Computed values

F on O's site in amorphous In-Ga-Zn oxide (In:Ga:Zn = 5:1:6), at an O site originally bonded to In at 1.99 Å, In at 2.19 Å, In at 2.20 Å, In at 2.24 Å; HSE06 (relaxed in HSE06) (remark: a learned potential made the glass; not checked against measurements; one site in one model); transition level below conduction band (+1/-1): -0.47 eV
the asymmetric 49.1° tilt grain boundary about [111], (0 1 -1)/(-4 5 -1) in fcc Rh; r2SCAN; radius of the largest interstitial hole, to the nearest nucleus: 2.15 Å
clean Si(001)-(2×1) apart from the reaction site, reaction AsH2* → AsH* + H* (decomposition of an adsorbed fragment; the group's H moves to a surface Si atom that is bonded to its site, and its As atom bonds to a surface Si atom that is bonded to its site) at neighbouring atoms of two dimers in one row (Si-AsH2 and Si-H), periodic surface cell, 2.36 nm²; transition-state theory on rev-vdW-DF2//r2SCAN+rVV10 (remark: r2SCAN+rVV10 missed its lab check on barriers; a state with two lone dangling bonds may have a lower, spin-polarized form; the reference surface isn't in its lowest form); log10 of the rate constant of crossing the barrier in s⁻¹ (400 °C): 10.8; log10 of the rate constant of crossing the barrier in s⁻¹ (600 °C): 11.2; log10 of the rate constant of crossing the barrier in s⁻¹ (800 °C): 11.4; log10 of the rate constant of crossing the barrier in s⁻¹ (1000 °C): 11.6
single oxygen vacancy flanked by 2 N that substitute for 2 O, near the interface of amorphous HfO$_2$ on amorphous In$_2$O$_3$, within non-crystalline HfO$_2$, 5.4 Å from interface no. 1; r2SCAN (remark: one site in one model; a metastable level in HSE06; a nearby site is lower; a lower state of another sort isn't counted; the same calculation in HSE06 missed its lab check); transition level above valence band of amorphous In2O3 (+1/0): 0.71 eV
P substituting for Al at the Σ5 (310)[001] symmetric tilt grain boundary in CsCl-type RuAl, 3.55 solute atoms per nm²; r2SCAN; shortest P-Ru distance: 2.25 Å; shortest P-Al distance: 2.81 Å; expansion normal to the boundary, relative to the clean one: -0.09 Å
VOCl3 adsorbed on bare Cu(111), coverage 1.14 per nm², intact; r2SCAN+rVV10; shortest bond from adsorbate V to surface Cu: 2.66 Å; shortest bond from adsorbate Cl to surface Cu: 2.38 Å; shortest bond from adsorbate O to surface Cu: 2.02 Å; largest change in V-Cl bond length on adsorption: 0.349 Å; largest change in V-O bond length on adsorption: 0.066 Å
hexafluoroacetylacetone (enol) adsorbed on Si0.5Ge0.5(100)-(2×1), with one H on each dimer atom, coverage 0.82 per nm², reacted: C5H3O2F6 (with H from the surface, on Si); rev-vdW-DF2//r2SCAN+rVV10 (remark: not checked against measurements; one random arrangement of the alloy; other products may be lower); reactive adsorption energy from the gas (negative if exothermic): -1.50 eV
In$_2$O$_3$ in the amorphous state, In atom (bonded to 5 O; 3.22 Å from the defect) at interstitial H (charge -1; as a hydroxyl; nearest metals In at 2.6 Å, In at 2.6 Å, In at 2.8 Å, In at 2.9 Å and In at 3.0 Å); r2SCAN (remark: not checked against measurements; a learned potential made the glass; it may ionize in a larger cell; metals trap two of the electrons, and in HSE06 such forms are almost never as stable as charge +1; includes a lasting rearrangement of the glass; without the cell's charged background, about 0.2 eV higher per unit of positive charge; with the core hole its sign may differ); initial-state In 1s binding-energy shift (relative to its element's mean in the defect-free film): 0.01 eV; initial-state In 1s binding-energy shift (relative to the same atom without the defect): 0.11 eV
gas-phase dissociative ionization e⁻ + SnMe(CF3) → Sn(CF3) + CH3⁺ + 2 e⁻; B2GP-PLYP-D3(BJ)//ωB97X-D3(BJ) (remark: not checked against measurements); thermochemical threshold energy at 0 K: 12.15 eV
amorphous SiBCN with 8% H (modelled as Si28B24N54C8H10), one H2O molecule, at one cell's lowest site, centred 1.93 Å from the nearest atom of the undisturbed glass, closest contact H to N 1.58 Å; r2SCAN+rVV10 (remark: not checked against measurements; the glass is a bond-switching model; for the intact gas, which may also react with the glass); solution energy (from the free gas, negative if bound): -1.26 eV; zero-point correction to the solution energy: 0.10 eV
amorphous oxide with a metal composition of In:Ga:Zn = 3:1:1, O atom (of a hydroxyl; neighbours In at 2.25 Å (which has 6 O), In at 2.37 Å (6 O); H at 0.968 Å; 0.97 Å from the defect) at interstitial H (charge -1; as a hydroxyl; nearest metals In at 2.7 Å, In at 2.7 Å, In at 3.0 Å, In at 3.3 Å and In at 3.5 Å); r2SCAN (remark: not checked against measurements; a learned potential made the glass; it may ionize in a larger cell; metals trap two of the electrons, and in HSE06 such forms are almost never as stable as charge +1; without the cell's charged background, about 0.2 eV higher per unit of positive charge; with the core hole its sign may differ); initial-state O 1s binding-energy shift (relative to its element's mean in the defect-free film): 0.39 eV; initial-state O 1s binding-energy shift (relative to the same atom without the defect): 0.84 eV
gaseous GaMe2(Me-amd), name: (N,N'-dimethylacetamidinato)dimethylgallium; ωB97X-D3(BJ); Hirshfeld charge on the Ga atom: 0.47 e; Hirshfeld charge on each methyl ligand: -0.19 e; Hirshfeld charge on the N,N'-dimethylacetamidinato ligand: -0.10 e
aqueous conversion of [Cr(C3H2O4)(H2O)4]⁺ (octahedral, quartet, ligand bound by 2 carboxyl O) to [Cr(C3H3O4)(OH)(H2O)4]⁺ (octahedral, quartet, ligand bound by 1 carboxyl O, protonated at carboxyl O), balanced by liquid water; ligand, in any protonation state: malonate; PBE0-D3(BJ)/SMD//B3LYP-D4 with no outer waters (remark: not checked against measurements); standard Gibbs energy change at 25 °C: 34.3 kJ/mol
gaseous Mo(O)HCl2; PBE0-D3(BJ); Mo-O distance (centre to ligand): 1.640 Å; Mo-H distance (centre to ligand): 1.664 Å; Mo-Cl distance (centre to ligand): 2.252 Å; intrinsic atomic orbital charge on the central Mo: 1.23 e; Bader charge on the central Mo: 2.02 e
amorphous oxide with a metal composition of In:Ga:Zn = 2:1:2, In atom (neighbours O at 2.11, 2.16, 2.16, 2.33 and 2.37 Å; H at 1.81 Å; nearest metal Zn at 3.00 Å; 1.81 Å from the defect) at interstitial H (charge -1; as H on metal; nearest metals In at 1.8 Å, In at 2.0 Å, In at 3.0 Å, Ga at 3.0 Å and Zn at 3.2 Å); LAK on r2SCAN geometries (remark: such values missed their lab check, which had only other elements; a learned potential made the glass; usually not the lowest form at this charge); quadrupole coupling C_Q of ¹¹⁵In: 334 MHz; field-gradient asymmetry η: 0.86
amorphous InGaZnO4 (cooled at 270 K/ps), O atom (bonded to 2 In, 1 Ga and 1 Zn at 1.93 to 2.22 Å), defect-free, quenched sample 4; LAK on r2SCAN geometries (remark: such values missed their lab check; a learned potential made the glass); quadrupole coupling C_Q of ¹⁷O: -2.45 MHz
amorphous GaZnO_x (Ga/Zn = 5/1), O atom (bonded to 1 Ga and 2 Zn; 3.20 Å from the defect) at interstitial H (charge +1; as a hydroxyl; nearest metals Zn at 2.4 Å, Ga at 2.6 Å, Ga at 2.6 Å, Zn at 2.8 Å and Zn at 2.8 Å); r2SCAN (remark: such values missed their lab check; a learned potential made the glass); quadrupole coupling C_Q of ¹⁷O: 5.23 MHz; field-gradient asymmetry η: 0.52
β-ZrF4(100), reaction Zr* + 4 F* + 2 NH3(g) → Zr vacancy + ZrF2(NH2)2(g) + 2 HF(g) at a top Zr atom (originally bonded to 6 F), 1.54 nm² cell; HSE06-D3(BJ)//r2SCAN+rVV10 (remark: r2SCAN+rVV10 missed its lab check on which materials etch); overall reaction energy per atom removed: 5.49 eV
theta-Al2O3 (C2/m), vacancy of Al next to a vacancy of O, charge 0, spin 1/2, on the Al site with 4 O at a mean 1.77 Å and the O site with 3 Al at a mean 1.83 Å, about Cs symmetry, nucleus: Al with 4 O at 1.73 to 1.80 Å, 3.37 Å from the atom with the most spin, mean of 2 alike; PBEsol on HSE06 geometries (remark: the isotropic part lacks core polarization); isotropic ²⁷Al hyperfine coupling a: -2.13 MHz; axial ²⁷Al hyperfine coupling b (A∥ = a + 2b): 0.38 MHz
decomposition of (CH$_3$)$_3$CN* into CH$_3$C(CH$_2$)(CH$_3$)N* and H* over the Mo/Si-terminated (110) facet of MoSi$_2$ in its tetragonal phase; rev-vdW-DF2 (remark: this method missed its lab check); activation barrier from the adsorbed reactant: 1.11 eV
α-cristobalite SiO$_2$(101) with 4.9 Q³ silanols/nm², surface O atom (bonded to Si, and to W of the adsorbate; 0.1 Å above the adsorbate-free surface's top heavy atom) beside the adsorbed product of the step O-WF5* + BEt3 → O-WEtF4* + BEt2F (earlier: WF6 binds at O-H and loses F as HF), areal coverage of 0.61 per square nanometer; HSE06 ΔSCF on r2SCAN+rVV10 geometries (remark: its lab check passed, but had no case like this; the product may have lower forms); core-level O 1s binding energy (from the vacuum level of the adsorbate-free surface, calibrated to one measured line): 538.46 eV; core-level O 1s binding-energy shift (relative to the substrate's own line): 0.51 eV
SiH$_2$ adsorbed at the bare (100) face of cubic TaN, distorted, molecularly adsorbed at 0.65 per nm²; r2SCAN+rVV10 (remark: the thin slab distorts; the surface is metastable, as it has a lower form; a bond of the surface opens); net Bader charge on the adsorbate: 1.58 e; work function change on adsorption: 0.27 eV
t-phase HfO$_2$ (P42/nmc) with 6.25% Al (cation-site basis) and 1.56% compensating O vacancies (O-site basis), zero stress, one Hf$_{30}$Al$_2$O$_{63}$ special quasirandom structure (SQS); PBEsol (remark: not checked against measurements; the tetragonal cell is distorted, and is tetragonal only on average); shortest edge of the pseudocubic cell: 5.048 Å; middle edge of the pseudocubic cell: 5.050 Å; longest edge of the pseudocubic cell: 5.158 Å
dissociation of adsorbed NH$_3$ into adsorbed NH$_2$ and H on C-precovered Mo(321) (9.0 C atoms per nm²), cell cross-section 1.11 nm^2; optB88-vdW//rev-vdW-DF2 (remark: the same calculation in rev-vdW-DF2 missed its lab check on clean surfaces' barriers; the surface itself rearranges; the search may have missed a lower arrangement of the layer; may include a further rebuilding of the surface; any barrier to entering the layer is left out); energy of the transition state relative to the gas-phase reactant: -0.37 eV